Simulation summary

According to RPBE on rescaled r²SCAN geometries, a free-standing 1.12 nm thick (111) film of RuAl in Pm-3m (13 atomic layers, both faces Al-terminated, with 6.5 O atoms/nm² adsorbed in an ordered layer on the top face) (remark: not checked against measurements) has an adsorption energy per O atom relative to ½ O2 (negative = bound, no ZPE) of -2.41 eV.